compound; symmetry; theory; result
C14H8Cl2N2O; P-1; r2SCAN+rVV10; "N 2p orbital occupancy per atom 3.5; centre of gravity of the occupied N 2p states with respect to the top of the valence band -3.51 eV; Cl 3p orbital occupancy per atom 5.0; centre of gravity of the occupied Cl 3p states with respect to the top of the valence band -3.11 eV"
MgCd3Br8; R-3m; r2SCAN+rVV10 shifted to the HSE06 gap; "refractive index at 589 nm (E ⊥ c) 2.01; c-axis refractive index at 589 nm 1.98"